First-principles data

orthorhombic GaAl2N3 [Immm, No. 71], uniaxial [010] strain of -2.4%
functional: r2SCAN meta-GGA
longest distance from Al to its first shell of neighbours: 2.073 Å
mean transverse strain: 0.780 %

CuAlTe2 [Pm], at 1.5 GPa
functional: r2SCAN+D3(BJ)
remark: doubtful
longest distance from Al to its first shell of neighbours: 2.773 Å

orthorhombic WAlO4 [Cmmm, No. 65], +1.2% isotropic strain within the (010) plane
functional: r2SCAN meta-GGA
longest distance from Al to its first shell of neighbours: 1.923 Å
strain normal to the (010) plane: -0.651 %

orthorhombic Sc2Ru2Al [Immm, No. 71], -0.8% isotropic strain within the (001) plane
functional: r2SCAN meta-GGA
longest distance from Al to its first shell of neighbours: 2.520 Å
strain normal to the (001) plane: 0.813 %